Calculated properties

SrZr<sub>4</sub>(AsO<sub>4</sub>)<sub>6</sub> in R-3, #148 | DFT (r2SCAN) | electronic permittivity 3.06 | lowest optical vibration at Γ 45 cm⁻¹ | highest vibration at Γ, with the longitudinal shift 1024 cm⁻¹ | mean frequency of the polar vibrations 88 cm⁻¹